| crystal | system | theory | remark | O 1s binding energy shift without final-state effects, relative to the O average in the defect-free film [eV] | initial-state oxygen 1s core-electron binding energy minus that of the same atom without the defect [eV] |
|---|---|---|---|---|---|
| amorphous In-Ga-O with In:Ga = 2:1 | O atom (bonded to 3 In; 2.85 Å from the defect) at an O vacancy (charge 0; the missing O was bonded to 2 In and 1 Ga; nearest metals Ga at 1.5 Å, In at 1.9 Å, In at 2.4 Å, In at 3.2 Å and Ga at 3.3 Å) | DFT-r2SCAN | not checked against measurements; a learned potential made the glass; with the core hole its sign may differ | 0.03 | 0.06 |
| amorphous Ga-Zn-O with Ga:Zn = 1:5 | O atom (bonded to 4 Zn; 3.24 Å from the defect) at interstitial H (charge -1; as H on metal; nearest metals Zn at 1.6 Å, Zn at 1.8 Å, Zn at 3.0 Å, Zn at 3.0 Å and Zn at 3.2 Å) | DFT-r2SCAN | not checked against measurements; a learned potential made the glass; usually not the lowest form at this charge; without the cell's charged background, about 0.2 eV higher per unit of positive charge; with the core hole its sign may differ | -0.40 | 0.02 |
| amorphous Ga-Zn-O with Ga:Zn = 5:1 | O atom (bonded to 3 Ga; 3.97 Å from the defect) at interstitial H (charge -1; as H on metal; nearest metals Ga at 1.5 Å, Zn at 2.0 Å, Ga at 3.0 Å, Ga at 3.3 Å and Ga at 3.3 Å) | DFT-r2SCAN | not checked against measurements; a learned potential made the glass; usually not the lowest form at this charge; includes a lasting rearrangement of the glass; without the cell's charged background, about 0.2 eV higher per unit of positive charge; with the core hole its sign may differ | 0.00 | -0.23 |
| amorphous In-Ga-Zn-O (In:Ga:Zn = 4:1:1) | O atom (bonded to 1 In, 1 Ga and 1 Zn; to 2 In, 1 Ga and 1 Zn without the defect; 2.61 Å from the defect) at an O vacancy (charge +2; the missing O was bonded to 4 In; nearest metals In at 2.2 Å, In at 2.4 Å, In at 2.5 Å, In at 2.7 Å and In at 3.6 Å) | DFT-r2SCAN | not checked against measurements; a learned potential made the glass; without the cell's charged background, about 0.2 eV higher per unit of positive charge; with the core hole its sign may differ | 0.68 | -0.12 |
| amorphous In-Zn oxide (In:Zn = 1:2) | O atom (bonded to 1 In and 3 Zn; 2.72 Å from the defect) at an O vacancy holding one H (charge +1; as H on metal; the missing O was bonded to 1 In and 3 Zn; nearest metals Zn at 1.7 Å, In at 1.9 Å, Zn at 2.2 Å, Zn at 2.7 Å and In at 3.3 Å) | DFT-r2SCAN | not checked against measurements; a learned potential made the glass; without the cell's charged background, about 0.2 eV higher per unit of positive charge; with the core hole its sign may differ | 0.28 | 0.33 |
| amorphous In-Ga-Zn-O (In:Ga:Zn = 1:4:1) | O atom (bonded to 2 In and 1 Ga; 3.85 Å from the defect) at interstitial H (charge +1; as a hydroxyl; nearest metals Ga at 2.4 Å, Zn at 2.5 Å, Ga at 3.1 Å, Ga at 3.2 Å and Ga at 3.3 Å) | DFT-r2SCAN | not checked against measurements; a learned potential made the glass; includes a lasting rearrangement of the glass; without the cell's charged background, about 0.2 eV higher per unit of positive charge; with the core hole its sign may differ | -0.05 | 0.13 |
| amorphous In-Ga-Zn-O (In:Ga:Zn = 3:2:1) | O atom (bonded to 1 In, 2 Ga and 1 Zn; to 1 In and 2 Ga without the defect; 3.34 Å from the defect) at an O vacancy (charge +2; the missing O was bonded to 1 In, 1 Ga and 1 Zn; nearest metals Ga at 2.1 Å, Zn at 2.1 Å, In at 2.2 Å, Ga at 3.1 Å and Ga at 3.3 Å) | DFT-r2SCAN | not checked against measurements; a learned potential made the glass; without the cell's charged background, about 0.2 eV higher per unit of positive charge; with the core hole its sign may differ | 1.07 | 0.56 |
| amorphous In-Zn oxide (In:Zn = 5:1) | O atom (bonded to 3 In and 1 Zn; 2.47 Å from the defect) at an O vacancy holding one H (charge -1; as H on metal; the missing O was bonded to 3 In; nearest metals In at 1.7 Å, In at 1.9 Å, In at 2.3 Å, Zn at 3.0 Å and In at 3.8 Å) | DFT-r2SCAN | not checked against measurements; a learned potential made the glass; it may ionize in a larger cell; metals trap two of the electrons, and in HSE06 such forms are almost never as stable as charge +1; without the cell's charged background, about 0.2 eV higher per unit of positive charge; with the core hole its sign may differ | 0.06 | 0.04 |